At the PBE0-D3(BJ)//ωB97X-D3(BJ) level, the protonolysis reaction AlCl3 + CH3C(O)OH → Al(CH3C(O)O)Cl2 + HCl in the gas phase shows an enthalpy change from reactants to products at 298 K of -64.8 kJ/mol.
At the r2SCAN-D4//ωB97X-D3(BJ) level, the gas-phase protolysis RuF5 + HBr → RuBrF4 + HF (remark: the same calculation in ωB97M-V missed its lab check on transition metals' reaction enthalpies) shows an enthalpy change from reactants to products at 298 K of -76.8 kJ/mol.
According to r2SCAN-D4//ωB97X-D3(BJ), the protonolysis reaction SiH2I2(g) + HN(CH3)2(g) → SiHI2N(CH3)2(g) + H2(g) has an enthalpy change from reactants to products at 298 K of -65.8 kJ/mol.
According to PW6B95-D3(BJ)//ωB97X-D3(BJ), Br + GeH4 → HBr + GeH3 (abstraction, gas phase) has an enthalpy change from reactants to products at 298 K of -6.7 kJ/mol.
According to PBE0-D3(BJ)//ωB97X-D3(BJ), the gas-phase formation of SiH2(OCH3)2 and AlH2(CH3O) from SiH(OCH3)3 and AlH3 via ligand exchange (remark: not checked against measurements) has an enthalpy change from reactants to products at 298 K of -19.2 kJ/mol.
At the ωB97M-V//ωB97X-D3(BJ) level, the gas-phase formation of Al(CH3)Cl2 and Ti(CH3)Cl3 from Al(CH3)2Cl and TiCl4 via ligand exchange (remark: not checked against measurements) shows an enthalpy change from reactants to products at 298 K of -8.2 kJ/mol, a Gibbs free energy of the products relative to the reactants at 100 °C and 1 bar of -12.0 kJ/mol, a Gibbs free energy of the products relative to the reactants at 200 °C and 1 bar of -13.5 kJ/mol, a Gibbs free energy of the products relative to the reactants at 300 °C and 1 bar of -15.0 kJ/mol and a Gibbs free energy of the products relative to the reactants at 400 °C and 1 bar of -16.7 kJ/mol.
According to PW6B95-D3(BJ)//ωB97X-D3(BJ), the protonolysis reaction Hf(CH3O)Cl3(g) + CH3OH(g) → Hf(CH3O)2Cl2(g) + HCl(g) (remark: the same calculation in ωB97M-V missed its lab check on transition metals' reaction enthalpies) has an enthalpy change from reactants to products at 298 K of 11.0 kJ/mol.
At the ωB97M-V//ωB97X-D3(BJ) level, the gas-phase conversion of RhCl3 to Rh(SiHCl2)Cl2 via silylation by SiH2Cl2 with release of HCl (remark: not checked against measurements; a ground state's spin is unsure) shows an enthalpy change from reactants to products at 298 K of -97.4 kJ/mol, a Gibbs free energy of the products relative to the reactants at 100 °C and 1 bar of -90.0 kJ/mol, a Gibbs free energy of the products relative to the reactants at 200 °C and 1 bar of -87.6 kJ/mol, a Gibbs free energy of the products relative to the reactants at 300 °C and 1 bar of -85.2 kJ/mol and a Gibbs free energy of the products relative to the reactants at 400 °C and 1 bar of -82.9 kJ/mol.
At the CCSD(T)//ωB97X-D3(BJ) level, the protonolysis reaction Sc(NH2)2Br(g) + NH3(g) → Sc(NH2)3(g) + HBr(g) (remark: the same calculation in ωB97M-V missed its lab check on transition metals' reaction enthalpies) shows an enthalpy change from reactants to products at 298 K of 124.6 kJ/mol.
According to r2SCAN-D4//ωB97X-D3(BJ), the gas-phase formation of HfH4 and AlH2I from HfH3I and AlH3 via ligand exchange (remark: not checked against measurements) has an enthalpy change from reactants to products at 298 K of 53.2 kJ/mol.
At the PW6B95-D3(BJ)//ωB97X-D3(BJ) level, the gas-phase oxidative addition of H2 to Mo(CH2CHCHCH2)2 to form MoH2(CH2CHCHCH2)2 (remark: the same calculation in ωB97M-V missed its lab check on transition metals' reaction enthalpies) shows an enthalpy change from reactants to products at 298 K of -103.8 kJ/mol.
According to r2SCAN-D4//ωB97X-D3(BJ), the gas-phase abstraction Rh(EtCp)(cod) + OH → Rh(cyclo[C(CHCH3)CHCHCHCH])(cod) + H2O (cod: 1,5-cyclooctadiene) (remark: the same calculation in ωB97M-V missed its lab check on transition metals' reaction enthalpies) has an enthalpy change from reactants to products at 298 K of -134.5 kJ/mol.